DFT results

When substitutional molybdenum on the gallium site in ZB GaAs (charge state -1) is calculated with HSE06 (remark: from a small supercell, whose images affect the defect strongly), the Mo–As distance to the 4 nearest As neighbors is 2.44 Å and the Mo–As bond-stretching stiffness for each of the 4 As atoms closest to Mo is 9.6 eV/Å².